Computed values

Q: What does r2SCAN give for the (101) surface of RbKTa2Te2O12 (Imm2) (remark: may be polar)?
A: The surface energy is 1.22 J/m².

Task: estimate the r2SCAN result for Sc2ZrMoN4 (1-21) (P-1, No. 2).
Answer: surface energy 1.44 J/m²

Task: estimate the r2SCAN result for the (101) surface of Pt4Zn (I4/m).
Answer: surface energy 1.79 J/m²

Task: estimate the r2SCAN+D4 result for Bi2SeS2 (201) (P2_1/m, No. 11) (remark: perhaps lowered by a distortion).
Answer: surface energy 0.27 J/m²

Q: What does r2SCAN give for Mg2Cu3Ga (21-31) (R-3m, No. 166)?
A: The surface energy is 1.45 J/m².

Task: estimate the r2SCAN result for the (01-1) surface of Bi12IrTa2ReO28 (P1).
Answer: surface energy 0.61 J/m²

Task: estimate the r2SCAN result for the (331) surface of TaCoSi (F-43m) (no spin) (remark: may be polar).
Answer: surface energy 3.06 J/m²

Q: What does r2SCAN give for Al3F11 (110) (C2/m, No. 12) (remark: may be polar)?
A: The surface energy is 0.91 J/m².

Q: What does r2SCAN give for La4O5Te (01-11) (P-3m1, No. 164)?
A: The surface energy is 0.62 J/m².

Task: estimate the r2SCAN result for ThHfN2 (10-17) (R-3m, No. 166).
Answer: surface energy 1.69 J/m²

Task: estimate the r2SCAN result for AuTi6O12Cl (100) (C2/c, No. 15).
Answer: surface energy 0.47 J/m²

Q: What does r2SCAN give for a (11-22)-oriented surface of ditungsten trinitride (W2N3) (P6_3/mcm, No. 193)?
A: The surface energy is 2.51 J/m².

Task: estimate the r2SCAN result for ordered Zr2W1.5Mo1.5Re (101) (C2/m, No. 12).
Answer: surface energy 3.05 J/m²

Q: What does r2SCAN give for Pd16B3 (10-1) (C2/c, No. 15)?
A: The surface energy is 1.67 J/m².

Task: estimate the r2SCAN result for Mg27Cd8SnTe36 (112) (P-4m2, No. 115).
Answer: surface energy 0.48 J/m²

Task: estimate the r2SCAN+rVV10 result for the (211) surface of Rb2NiTe2 (C2/m) (no spin).
Answer: surface energy 0.41 J/m²

Q: What does r2SCAN give for Mo3B2 (301) (P4/mbm, No. 127)?
A: The surface energy is 3.11 J/m².

Q: What does r2SCAN give for ThSiS4 (100) (I-42d, No. 122)?
A: The surface energy is 0.31 J/m².

Task: estimate the r2SCAN result for Mo3Zn (310) (Pm-3n, No. 223).
Answer: surface energy 2.84 J/m²

Q: What does r2SCAN give for Sc17TaMo2TcO36 (001) (P1, No. 1)?
A: The surface energy is 0.84 J/m².

Task: estimate the r2SCAN+rVV10 result for the (310) surface of Cs2AgYBr4Cl2 (I4/mmm) (remark: perhaps lowered by a distortion).
Answer: surface energy 0.32 J/m²

Q: What does r2SCAN give for beta-trilithium nitride (10-10)?
A: The surface energy is 0.67 J/m².

Q: What does r2SCAN give for Y2ThNi2 (20-1) (C2/m, No. 12) (spin-paired calculation)?
A: The surface energy is 1.11 J/m².

Task: estimate the r2SCAN result for ordered Mg7Cd3Zn7Te0.5Se17.5 (11-1) (Cm, No. 8) (remark: may be polar).
Answer: surface energy 0.59 J/m²